Computed values

| compound | space group | case | functional | result |
|---|---|---|---|---|
| hexagonal lanthanum oxide | P-3m1 | +1.5% uniaxial strain along [1-100], other dimensions held | MACE-MPA-0 (machine-learned potential) | frequency of the lowest Γ-point optical mode (negative values denote imaginary frequencies) 88.84 1/cm |
| aluminum phosphate | I-4 | +2.4% uniaxial strain along [110], other dimensions held | MACE-MPA-0 (machine-learned potential) | frequency of the lowest Γ-point optical mode (negative values denote imaginary frequencies) 92.25 1/cm |
| InGaO3 | P63/mmc | - | PBE | frequency of the lowest Γ-point optical mode (negative values denote imaginary frequencies) 80.55 1/cm; mean clamped-ion dielectric constant 4.653; mean long-wavelength refractive index 2.157 |
| MgSnZn2O4 | P-42m | at 8 GPa | PBE | frequency of the lowest Γ-point optical mode (negative values denote imaginary frequencies) 87.62 1/cm |